Computed values

monoclinic Au$_{2}$Zn$_{4}$Ga [C2/m] by r2SCAN meta-GGA → plasma frequency 6.62 eV, rms Fermi velocity 10.6 ×10⁵ m/s, resistivity times mean free path 12.5 ×10⁻¹⁶ Ω m², lowest plasma frequency 6.00 eV, highest plasma frequency 6.93 eV, resistivity times mean free path along best axis 11.4 ×10⁻¹⁶ Ω m²
monoclinic Y$_{2}$Pt$_{3}$Al$_{9}$ [C2/c] by r2SCAN meta-GGA → plasma frequency 1.55 eV, rms Fermi velocity 2.56 ×10⁵ m/s, resistivity times mean free path 57.2 ×10⁻¹⁶ Ω m², lowest plasma frequency 1.26 eV, highest plasma frequency 1.88 eV, resistivity times mean free path along best axis 40.5 ×10⁻¹⁶ Ω m²
Mg3PtN [Pm-3m] by r2SCAN meta-GGA → plasma frequency 5.31 eV, rms Fermi velocity 7.00 ×10⁵ m/s, resistivity times mean free path 12.7 ×10⁻¹⁶ Ω m²
rhombohedral LaAuAl$_{4}$Si$_{2}$ [R$\bar{3}$m] by r2SCAN meta-GGA → plasma frequency 3.78 eV, rms Fermi velocity 7.12 ×10⁵ m/s, resistivity times mean free path 25.3 ×10⁻¹⁶ Ω m², lowest plasma frequency 2.09 eV, highest plasma frequency 4.39 eV, resistivity times mean free path along best axis 18.9 ×10⁻¹⁶ Ω m²
monoclinic Sc$_{4}$IrSb [P2$_{1}$/m] by r2SCAN meta-GGA → plasma frequency 2.01 eV, rms Fermi velocity 2.06 ×10⁵ m/s, resistivity times mean free path 26.8 ×10⁻¹⁶ Ω m², lowest plasma frequency 1.55 eV, highest plasma frequency 2.37 eV, resistivity times mean free path along best axis 18.9 ×10⁻¹⁶ Ω m²
hexagonal Ca$_{2}$Pt$_{6}$Ge$_{3}$ [P$\bar{6}$2m] by r2SCAN meta-GGA → plasma frequency 3.33 eV, rms Fermi velocity 4.38 ×10⁵ m/s, resistivity times mean free path 21.0 ×10⁻¹⁶ Ω m², lowest plasma frequency 2.96 eV, highest plasma frequency 3.97 eV, resistivity times mean free path along best axis 14.9 ×10⁻¹⁶ Ω m²
tetragonal Ca$_{2}$LaSnN [P4/mmm] by r2SCAN meta-GGA → plasma frequency 0.84 eV, rms Fermi velocity 5.26 ×10⁵ m/s, resistivity times mean free path 390 ×10⁻¹⁶ Ω m², lowest plasma frequency 0.43 eV, highest plasma frequency 0.98 eV, resistivity times mean free path along best axis 296 ×10⁻¹⁶ Ω m²
monoclinic Y$_{4}$RhSb [P2$_{1}$/m] by r2SCAN meta-GGA → plasma frequency 1.82 eV, rms Fermi velocity 2.11 ×10⁵ m/s, resistivity times mean free path 33.7 ×10⁻¹⁶ Ω m², lowest plasma frequency 1.37 eV, highest plasma frequency 2.02 eV, resistivity times mean free path along best axis 27.0 ×10⁻¹⁶ Ω m²